Co$_{2}$TiSc, (110)-oriented film, about 8 Å thick, with Lu for the outermost Sc by r2SCAN => density of states within about 0.2 eV of the Fermi level 0.681 states/eV per atom
AlSr$_{2}$O$_{4}$ (I4/mmm, No. 139), (001) surface plane, 12.4 Å film by HISS => density of states within about 0.2 eV of the Fermi level 0.731 states/eV per atom
Sn$_{3}$InIr$_{2}$Ca$_{2}$ (Cm, No. 8), (010) surface plane, 4.3 Å film by HSE06 => density of states within about 0.2 eV of the Fermi level 0.426 states/eV per atom
CuMg$_{5}$ (P$\bar{6}$2m, No. 189), (10$\bar{1}$0) surface plane, 18.4 Å film by r2SCAN => density of states within about 0.2 eV of the Fermi level 0.348 states/eV per atom
Al$_{2}$CuCoRu$_{2}$ (P4/mmm, No. 123), (110) surface plane, 8.2 Å film by vdW-DF2 => density of states within about 0.2 eV of the Fermi level 1.010 states/eV per atom
Ni$_{2}$SrSi$_{2}$N (I4/mmm, No. 139), (100) surface plane, 7.6 Å film by r2SCAN => density of states within about 0.2 eV of the Fermi level 0.373 states/eV per atom
ZnRh$_{5}$W$_{4}$ (P4/mmm, No. 123), (110) surface plane, 7.8 Å film by HSE06 (remark: doubtful) => density of states within about 0.2 eV of the Fermi level 0.686 states/eV per atom
Ag$_{5}$Se$_{2}$S (Imm2, No. 44), (100) surface plane, 8.8 Å film by HSE06 => density of states within about 0.2 eV of the Fermi level 0.291 states/eV per atom
CrHfN (P4/nmm, No. 129), (100) surface plane, 4.6 Å film by PBEsol+SOC (remark: doubtful) => density of states within about 0.2 eV of the Fermi level 0.648 states/eV per atom, largest spin moment on one atom 2.067 μB, largest orbital moment on one atom, in size 0.014 μB
Al$_{2}$Rh (P$\bar{6}$2m, No. 189), (10$\bar{1}$0) surface plane, 6.1 Å film by optB88-vdW => density of states within about 0.2 eV of the Fermi level 0.476 states/eV per atom
Pd$_{5}$Sc$_{4}$Ca (P4/mmm, No. 123), (110) surface plane, 7.0 Å film by r²SCAN+D3(BJ)-ATM => density of states within about 0.2 eV of the Fermi level 0.602 states/eV per atom
PdZn3 (I4/mmm), (100) surface, 3.8 Å film by HSE06 (remark: doubtful) => density of states within about 0.2 eV of the Fermi level 0.362 states/eV per atom
NiFe$_{4}$ (R$\bar{3}$m, No. 166), (10$\bar{1}$1) surface plane, 8.4 Å film by r²SCAN+rVV10 => density of states within about 0.2 eV of the Fermi level 0.867 states/eV per atom, spin polarisation near the Fermi level -67.14 %, largest spin moment on one atom 3.118 μB
GaRh$_{3}$Sc$_{2}$ (P$\bar{3}$m1, No. 164), (10$\bar{1}$0) surface plane, 7.6 Å film by PBEsol => density of states within about 0.2 eV of the Fermi level 0.548 states/eV per atom
La2AgSi2 (C2/m) by PBEsol => density of states within about 0.2 eV of the Fermi level 0.630 states/eV per atom
InAu$_{4}$Ca$_{5}$ (P4/mmm, No. 123), (101) surface plane, 10.5 Å film by PBEsol => density of states within about 0.2 eV of the Fermi level 0.672 states/eV per atom
Cu$_{2}$AgRu, (11$\bar{2}$0)-oriented film, about 8 Å thick, with Rh for the outermost Ag by PBEsol => density of states within about 0.2 eV of the Fermi level 0.890 states/eV per atom
TaTi$_{3}$ (Imm2, No. 44), (100) surface plane, 4.2 Å film by PBEsol => density of states within about 0.2 eV of the Fermi level 1.532 states/eV per atom
Mg2CuNiGe2, (010) film, about 12 Å thick ({001} on the underlying tetragonal axes), with Zn for the outermost Mg by LDA => density of states within about 0.2 eV of the Fermi level 0.449 states/eV per atom
Ni$_{2}$Mn, (001)-oriented film, about 11 Å thick ({100} on the underlying cubic axes) by HSE06 => density of states within about 0.2 eV of the Fermi level 0.200 states/eV per atom, spin polarisation near the Fermi level 11.31 %, largest spin moment on one atom 4.125 μB
Al$_{2}$Ru$_{3}$Ti, (010)-oriented film, about 13 Å thick ({110} on the underlying cubic axes), with Ag for the outermost Al by PBEsol => density of states within about 0.2 eV of the Fermi level 0.986 states/eV per atom
ZnCaBa (P4/nmm, No. 129), (110) surface plane, 5.4 Å film by r²SCAN+SOC => density of states within about 0.2 eV of the Fermi level 1.044 states/eV per atom
PdPt$_{3}$W$_{2}$ (Pmm2, No. 25) by mBEEF => density of states within about 0.2 eV of the Fermi level 0.554 states/eV per atom
MoTaN$_{2}$ (P$\bar{3}$m1, No. 164), (11$\bar{2}$0) surface plane, 8.6 Å film by LDA => density of states within about 0.2 eV of the Fermi level 0.462 states/eV per atom